First-principles data

[ωB97X-D3(BJ)] gaseous Cu(NH2NH): electric dipole magnitude = 4.08 D
[scalar-relativistic r²SCAN] isolated Cu⁰–Os⁰ atom pair, for the lowest state found, signed by the polarity of the osmium end: dipole moment at R = 1.4 Å = 1.12 D, dipole moment at R = 1.5 Å = 0.79 D, dipole moment at R = 1.6 Å = 0.41 D, dipole moment at R = 1.8 Å = -0.19 D, dipole moment at R = 2 Å = 0.04 D, dipole moment at R = 2.2 Å = -0.27 D
[PBE0-D3(BJ)] gaseous SiCl2(PH3): dipole moment of the molecule, μ = 4.57 D, energy of the highest-lying occupied molecular orbital = -6.61 eV, calculated ΔE_HOMO-LUMO = 5.32 eV, ZPE = 78.4 kJ mol⁻¹, standard molar entropy at 298 K = 358 J/(mol K), harmonic ν̃ of the most intense IR band = 450 cm⁻¹
[scalar-relativistic r²SCAN] isolated C⁰–Ta⁰ atom pair, for the lowest state found, signed by the polarity of the tantalum end: dipole moment at R = 0.5 Å = 0.65 D, dipole moment at R = 0.6 Å = -0.84 D, dipole moment at R = 0.7 Å = -0.14 D, dipole moment at R = 0.8 Å = 1.03 D, dipole moment at R = 0.9 Å = 3.01 D, dipole moment at R = 1 Å = -0.52 D
[PBE0-D3(BJ)] gaseous MoCl5(NHMe2): dipole moment of the molecule, μ = 4.00 D, energy of the highest-lying occupied molecular orbital = -7.26 eV, calculated ΔE_HOMO-LUMO = 2.50 eV, ZPE = 272.0 kJ mol⁻¹, standard molar entropy at 298 K = 498 J/(mol K), harmonic ν̃ of the most intense IR band = 382 cm⁻¹
[ωB97M-V without VV10//ωB97X-D3(BJ)] gaseous ZrMeCl3, name: trichloro(methyl)zirconium: permanent dipole moment (PDM) = 1.24 D
[PBE0-D3(BJ)] gaseous AuCl(NH3): dipole moment of the molecule, μ = 8.73 D, energy of the highest-lying occupied molecular orbital = -6.94 eV, calculated ΔE_HOMO-LUMO = 5.58 eV, ZPE = 106.2 kJ mol⁻¹, standard molar entropy at 298 K = 301 J/(mol K), harmonic ν̃ of the most intense IR band = 1244 cm⁻¹
[ωB97M-V without VV10//ωB97X-D3(BJ)] gaseous GeF(NH2), name: amidofluorogermanium: permanent dipole moment (PDM) = 2.60 D